When an O atom (bonded to 2 In and 1 Zn; 3.19 Å from the defect) at an O vacancy holding one H (charge +1; as H on metal; the missing O was bonded to 1 Ga and 3 Zn; nearest metals Ga at 1.7 Å, Zn at 2.1 Å, Zn at 2.4 Å, Zn at 2.8 Å and Zn at 3.3 Å) in amorphous InGaZnO_x (In/Ga/Zn molar ratio 1/3/6) is calculated with r²SCAN (remark: such values missed their lab check; a learned potential made the glass), the quadrupole coupling C_Q of ¹⁷O is 5.90 MHz and the field-gradient asymmetry η is 0.30.

We ran HSE06 on r2SCAN geometries on an O atom (bonded to 3 In and 1 Zn; 3.01 Å from the defect) at an O vacancy (charge 0; the missing O was bonded to 1 In and 3 Zn; nearest metals Zn at 1.4 Å, Zn at 1.8 Å, Zn at 1.9 Å, In at 2.3 Å and Zn at 3.0 Å) in a-In-Zn-O (cation ratio In:Zn = 1:1) (remark: such values missed their lab check; a learned potential made the glass) and found that its quadrupole coupling C_Q of ¹⁷O is 2.32 MHz.